We ran r²SCAN on η-carbide-type Ti$_3$Zn$_3$O and found that its mean Bader charge (Ti) is 1.17 e, its mean Bader charge (Zn) is -0.67 e and its mean Bader charge (O) is -1.50 e.
When monoclinic B1 Ga2 O6 Y1 (space group C2/c) is calculated with r²SCAN, the mean Bader charge (Y) is 2.31 e, the mean Bader charge (Ga) is 1.95 e, the mean Bader charge (B) is 2.44 e and the mean Bader charge (O) is -1.44 e.
We ran r²SCAN on tetragonal calcium cobalt iridium arsenide (CaCoIrAs$_2$) (space group I$\bar{4}$m2) and found that its mean Bader charge (Ca) is 1.43 e, its mean Bader charge (Co) is 0.20 e, its mean Bader charge (Ir) is -0.80 e and its mean Bader charge (As) is -0.42 e.
We ran r²SCAN on monoclinic sodium calcium protactinium sulfide (Na$_3$Ca$_2$PaS$_6$) (space group C2/m) and found that its mean Bader charge (Na) is 0.87 e, its mean Bader charge (Ca) is 1.52 e, its mean Bader charge (Pa) is 2.37 e and its mean Bader charge (S) is -1.33 e.
When VPdAu (space group I4mm) is calculated with r²SCAN, the mean Bader charge (V) is 1.09 e, the mean Bader charge (Pd) is -0.52 e and the mean Bader charge (Au) is -0.56 e.
We ran r2SCAN+U on tetragonal calcium cadmium uranium fluoride (CaCdUF$_8$) (space group I$\bar{4}$m2) and found that its mean Bader charge (Ca) is 1.71 e, its mean Bader charge (Cd) is 1.55 e, its mean Bader charge (U) is 2.90 e and its mean Bader charge (F) is -0.77 e.
We ran r²SCAN on tetragonal barium gold aluminum germanide (BaAuAl$_2$Ge) (space group I4mm) and found that its mean Bader charge (Ba) is 1.23 e, its mean Bader charge (Au) is -2.48 e, its mean Bader charge (Al) is 1.45 e and its mean Bader charge (Ge) is -1.65 e.
When tetragonal Hf-Pd-Al compound Hf$_3$Pd$_{12}$Al (space group P4/mmm) is calculated with r²SCAN, the mean Bader charge (Hf) is 1.84 e, the mean Bader charge (Pd) is -0.59 e and the mean Bader charge (Al) is 1.60 e.